Simulation summary

ZrO3 (Cmcm, No. 63), under 4.5 GPa
functional: TASK
computed Eg: 3.9 eV